{"compound": "the reaction Ru(CH2CHCHCH2)(PhEt)* + O* → Ru(CH2CHCHCH2)* + cyclo[C(CH2CH3)CH(O)CHCHCHCH]* on Ru(10-15)", "system": "PhEt: ethylbenzene", "method": "RPBE//rev-vdW-DF2", "remark": "this method puts whole depositions too far uphill", "reaction energy for separately adsorbed reactants and products [eV]": 0.17}